* C7H7NO3 in P-1: r²SCAN+rVV10 electron effective mass at 23° from [101] 2.0 mₑ, electron effective mass at 6° from [101̄] 4.6 mₑ, conduction-band effective mass at 12° to the b direction 15 mₑ
* Eu(OH)Br in C2/m: r2SCAN mean atomic volume 20.1 Å3/atom
* Ba₂LaIr₃O₁₂ in R3̄m: r2SCAN (remark: metallic, and in good metals electrons carry most of the heat) bulk modulus divided by modulus of rigidity 2.26, P-wave velocity VP 4.81 km/s, vt 2.54 km/s, mean acoustic wave velocity 2.84 km/s, Debye temp. 351 K, κ_min 0.95 W/(m K)
* Na2Cd3Cl8 in C2/m: r²SCAN+rVV10 theoretical Eg^dir 4.29 eV
* Fe₃Ni₁₂Si in P4/mmm: r2SCAN magnetization 1.14 T, P(EF) -55 %
* AgScF₅ in Immm: HSE06 largest absolute integrated magnetization in any Ag atomic sphere 0.64 μB
* Cr₂C in Pnnm: r2SCAN wavelength of the dip in reflectivity 440 nm, reflectivity at the bottom of the spectral dip 47 %
* CrVWO₆ in P3̄1c: r²SCAN+U average QTAIM atomic volume of Cr 7.6 Å3, average QTAIM atomic volume of V 8.1 Å3, average QTAIM atomic volume of W 8.4 Å3, average QTAIM atomic volume of O 11.7 Å3
* TiPd₅Ge in P4/mmm: r2SCAN average QTAIM charge of Ti 1.60 e, average QTAIM charge of Pd -0.41 e, average QTAIM charge of Ge 0.45 e
* Ba2BrF3 in P-3m1: r2SCAN mh* (ab plane) 2.4 mₑ
* Ca₃InN₃ in Cmcm: r2SCAN E(VB) − E(VB−1) 0.12 eV
* Hg6As2ICl2 in P-1: r²SCAN+rVV10 Hg 5d electron count per atom (filled states) 9.9, mercury 5d band centre (filled states only, Fermi level at zero) -7.28 eV, As 4s electron count per atom (filled states) 1.9, arsenic 4s band centre (filled states only, Fermi level at zero) -11.34 eV, As 4p electron count per atom (filled states) 3.7, arsenic 4p band centre (filled states only, Fermi level at zero) -3.74 eV
* Na₂CoS₂ in Ibam: r2SCAN bulk elastic modulus 37 GPa
* Mg₅HfRh₆ in Cmmm: r2SCAN average QTAIM charge of Mg 1.59 e, average QTAIM charge of Hf 1.63 e, average QTAIM charge of Rh -1.59 e
* SmAsSe in P4/nmm: r2SCAN Im ε_inter at ħω = 0.5 eV 5.6, Im ε_inter at ħω = 0.75 eV 11, Im ε_inter at ħω = 1 eV 15, Im ε_inter at ħω = 1.25 eV 9.5, Im ε_inter at ħω = 1.5 eV 5.6, Im ε_inter at ħω = 2 eV 3.8
* Sc₄Ir₂Ga in R3̄m: r2SCAN partial DOS of Sc 3d states at EF per eV and Sc atom 0.54, partial DOS of Ir 5d states at EF per eV and Ir atom 0.14, partial DOS of Ga 4s states at EF per eV and Ga atom 0.056, partial DOS of Ga 4p states at EF per eV and Ga atom 0.36